Simulation summary

Compound  Space group  Theory  Result
CrPt9In2  P4/mmm, No. 123  DFT-r2SCAN  Bader partial charge averaged over Cr sites 1.22 e; Bader partial charge averaged over Pt sites -0.39 e; Bader partial charge averaged over In sites 1.13 e
Li2YAtO6  R-3, No. 148  DFT-r2SCAN  Bader partial charge averaged over Li sites 0.90 e; Bader partial charge averaged over Y sites 2.32 e; Bader partial charge averaged over At sites 3.38 e; Bader partial charge averaged over O sites -1.25 e
Ca2CuAg  P21/m, No. 11  DFT-r2SCAN  Bader partial charge averaged over Ca sites 1.33 e; Bader partial charge averaged over Cu sites -1.22 e; Bader partial charge averaged over Ag sites -1.43 e
Si6O7Cl10  P21/m  r2SCAN+rVV10  Bader partial charge averaged over Si sites 3.25 e; Bader partial charge averaged over O sites -1.68 e; Bader partial charge averaged over Cl sites -0.77 e